{"formula": "hydroxylated α-Al2O3(0001) surface (15.3 bridging OH nm⁻²)", "case": "reaction (O)2AlMe* + H2O → (O)2Al(OH)* + CH4 (co-reactant's ligand exchange; following O-H* + AlMe3 → O-AlMe2* + CH4 and then O-H* + O-AlMe2* → (O)2AlMe* + CH4; the grafted Al is bonded to two O and one OH of the surface), 1.37 nm² cell", "xc": "r²SCAN+rVV10", "Bader charge of the reacting Al atom at the transition state [e]": 2.57, "Bader charge of the reacting C atom at the transition state [e]": -0.56, "Bader charge of the reacting O atom at the transition state [e]": -1.30, "Bader charge of the reacting H atom at the transition state [e]": 0.47}
{"formula": "amorphous Ga-Zn-O with Ga:Zn = 1:5", "case": "Zn atom (bonded to 4 O; 3.80 Å from the defect) at an O vacancy holding one H (charge -1; as H on metal; the missing O was bonded to 1 Ga and 2 Zn; nearest metals Ga at 1.5 Å, Zn at 1.5 Å, Zn at 1.9 Å, Zn at 3.1 Å and Zn at 3.2 Å)", "xc": "LAK on r²SCAN geometries", "remark": "such values missed their lab check; a learned potential made the glass; it may ionize in a larger cell; metals trap two of the electrons, and in HSE06 such forms are almost never as stable as charge +1", "quadrupole coupling C_Q of ⁶⁷Zn [MHz]": -19.6}
{"formula": "bare AlN(10-10)", "case": "ordered monolayer of the alcohol C12H26O (R-OH → RO* + H*, R = dodecyl, H* on a surface anion), 2.59 molecules per nm², 2 per cell", "xc": "optB88-vdW on rev-vdW-DF2 geometries", "remark": "this kind of calculation missed its lab check; such changes were mostly too negative", "change in work function on coating (the step in the vacuum level, with no band bending) [eV]": -0.26}
{"formula": "amorphous In-Zn oxide (In:Zn = 5:1)", "case": "O atom (bonded to 4 In; 3.57 Å from the defect) at interstitial H (charge +1; as a hydroxyl; nearest metals In at 2.6 Å, In at 2.8 Å, In at 2.9 Å, In at 2.9 Å and In at 3.1 Å)", "xc": "r2SCAN", "remark": "such values missed their lab check; a learned potential made the glass; the sign means little, as η is near 1", "quadrupole coupling C_Q of ¹⁷O [MHz]": -2.15, "field-gradient asymmetry η": 0.97}
{"formula": "tetragonal zirconium silicate", "sg": "I41/amd", "case": "substitutional yttrium on the zirconium site (Y_Zr), charge +1, spin 1, about C1 symmetry, nucleus: O with 1 Si at 1.67 Å, 1 Zr at 2.20 Å and 1 Y at 2.61 Å, with the most spin", "xc": "r²SCAN on HSE06 geometries", "remark": "in a test radical the isotropic part was over 25% off the all-electron value", "isotropic ¹⁷O hyperfine coupling a [MHz]": -31.5, "axial ¹⁷O hyperfine coupling b (A∥ = a + 2b) [MHz]": -34.4}
{"formula": "NiSi2", "sg": "Fm-3m", "case": "randomly placed F atoms on Si sites, 12.1 per 100 lattice sites, or 18% of the Si sites", "xc": "r²SCAN on PBEsol geometries", "remark": "the lattice partly rebuilt itself on relaxing; not fully relaxed", "density of states at the Fermi level [states/(eV atom)]": 0.24}
{"formula": "amorphous InGaZnO4 generated with a cooling rate of 270 K/ps", "case": "Zn atom (bonded to 5 O; 3.38 Å from the defect) at an O vacancy holding one H (charge -1; as H on metal; the missing O was bonded to 1 In, 1 Ga and 2 Zn; nearest metals Ga at 1.7 Å, Zn at 1.9 Å, In at 2.1 Å, Zn at 2.2 Å and Zn at 3.4 Å)", "xc": "HSE06 on r²SCAN geometries", "remark": "such values missed their lab check; a learned potential made the glass; metals trap two of the electrons, and in HSE06 such forms are almost never as stable as charge +1; the sign means little, as η is near 1", "quadrupole coupling C_Q of ⁶⁷Zn [MHz]": -17.2}
{"formula": "aqueous-phase scission of the zirconium–oxygen bond in Zr(OH)3-OZr(OH)3 (a molecular model for ZrO2) by the HF2⁻ ion", "case": "6 further explicit waters, etchant at 1 mol/L, a path on which the metal first binds the new group", "xc": "ωB97M-V/SMD//B3LYP-D4", "remark": "this method missed its lab check; the metal has fewer neighbors than in many solids, so may react far more easily than its film; the metal may hold too few waters; ωB97M-V's barriers on metals are below measured ones; forms with a further bridge, which can be much lower, were left out", "Gibbs energy barrier at 25 °C (largest rise from the reactants or any minimum reached first) [kJ/mol]": 60.3, "log10 of the Eyring rate per bond in s⁻¹ (25 °C, 1 mol/L of etchant)": 2.2}